First-principles data

GGA-PBEsol predicts that a S dopant on an As site in In3P2As (Pmm2, orthorhombic) (1 in 4) (remark: doubtful) has a substitution energy E_sub of -0.12 eV.

rVV10 gives a sheet of PbO (P63mc) (4 layers) (remark: doubtful) an E_vac − E_VBM of 4.16 eV.

r²SCAN gives Rh4MnNiSe12 (P-1, triclinic) a near-Fermi-level density of states (DOS, window half-width ≈ 0.4 eV) of 0.366 states/eV per atom, a spin polarisation near the Fermi level of -11.74 % and a largest local magnetic moment (spin contribution) of 2.243 Bohr magnetons.

r²SCAN gives GdRuO4 (P2_1/c, monoclinic) (remark: not the ground state) a magnetic moment of 1.66 μB per atom.

GGA-PBEsol predicts that Gd substituting for U in Cs2UBr6 (Fm-3m) (1 in 4) has a substitution energy E_sub of -2.61 eV.

r²SCAN predicts that a neutral Ga-on-Ir antisite defect (site 1 of 2) in Sc5Ir4Ga (P4/mmm, tetragonal) (40-atom cell, from the pure elements) (remark: doubtful: it includes the strain energy of another functional's geometry) has an E_form of 1.07 eV.

HSE gives Nb4VTl (Amm2, orthorhombic) a ΔHf of 0.08 eV per atom.

r²SCAN predicts that BiGaO3(0 1 0) surface (Pmc2_1, orthorhombic) (17.6 Å film) has a γ_surf of 1.12 J m⁻².

SCAN+rVV10 predicts that a (100) film of CaInN (about 11 Å thick (on the ordered crystal's own axes), with Tl for the outermost In) has a near-Fermi-level density of states (DOS, window half-width ≈ 0.2 eV) of 0.172 states/eV per atom.

GGA-PBEsol gives Hf2Co3Ge(10-10) surface (P6_3/mmc, hexagonal) (4.3 Å film) a near-Fermi-level density of states (DOS, window half-width ≈ 0.2 eV) of 1.140 states/eV per atom.

HSE gives UPTe(1 0 0) surface (I4/mmm, tetragonal) (4.0 Å film) (remark: doubtful: it includes the strain energy of another functional's geometry) a γ_surf of 0.47 J m⁻².

SOGGA11 gives a Zn dopant on a Pd site (site 1 of 2) in Co3PtPd2 (P3m1, trigonal) (12.5% Zn) a near-Fermi-level density of states (DOS, window half-width ≈ 0.4 eV) of 1.165 states/eV per atom, a spin polarisation near the Fermi level of -63.15 %, a net spin magnetic moment per cell of 24.3 Bohr magnetons and a largest local magnetic moment (spin contribution) of 1.942 Bohr magnetons.

HSE gives a Cl dopant on an O site (site 3 of 3) in BaI2O6 (C2/c, monoclinic) (1 in 24) a computed largest Eg near the Fermi energy of 1.672 eV, a computed HOMO-LUMO gap of 1.549 eV, a net spin magnetic moment per cell of 1 Bohr magnetons and a largest local magnetic moment (spin contribution) of 0.149 Bohr magnetons.

HSE gives Zn substituting for Hg (next to 2 Se and 2 Te) in CdHgSeTe (P2) (1 in 6) a computed largest Eg near the Fermi energy of 0.847 eV and a computed HOMO-LUMO gap of 0.847 eV.

GGA-PBEsol gives a slab cut parallel to the (0001) plane of Rh (rhodium) (about 13 Å thick, with Ru for the outermost Rh) a near-Fermi-level density of states (DOS, window half-width ≈ 0.2 eV) of 1.395 states/eV per atom.

HSE predicts that a slab cut parallel to the (111) plane of V (vanadium) (about 8 Å thick, with Ta for the outermost V) has a vacuum work function of 3.10 eV.

rev-vdW-DF2 predicts that a neutral interstitial H atom in RbBeCl3 (C2/m, monoclinic) (30-atom cell) has a computed largest Eg near the Fermi energy of 2.189 eV and a computed HOMO-LUMO gap of 2.189 eV.

HISS gives Zr6InAl (Pm-3, cubic) a near-Fermi-level density of states (DOS, window half-width ≈ 0.4 eV) of 0.892 states/eV per atom.

HSE predicts that a Pb dopant on a Mg site in MgCN2 (magnesium cyanamide) (R-3m, rhombohedral) (25% Pb) has a lattice parameter along the a axis of 3.472 angstrom, a lattice parameter c of 14.28 angstrom, a mean dopant-site bond length (CN = 6) of 2.532 angstrom and a change in cell volume per atom of 13.84 %.

r2SCAN+rVV10 predicts that Nb2W2Mo (Fmm2, orthorhombic) has a volume of 16.5 A^3/atom.

r²SCAN predicts that the (10-10) surface of Ni2Cu3Al3 (P-62m) (11.2 Å film) has a vacuum work function of 4.65 eV.

vdW-DF-C09 predicts that Ti4MoCo3(1 1 0) surface (P4/mmm, tetragonal) (10.7 Å film) has a vacuum work function of 3.94 eV.

HSE gives the (110) surface of Ba4P2O (Cmce) (16.2 Å film) a γ_surf of 0.54 J m⁻².

GGA-PBEsol predicts that a vanadium dopant on a W site (site 3 of 3) in TaW6 (I4/mmm, tetragonal) (1 in 30) has a lattice parameter along the a axis of 3.162 angstrom, a lattice parameter c of 22.19 angstrom, a mean dopant-site bond length (CN = 8) of 2.715 angstrom and a change in cell volume per atom of -0.451 %.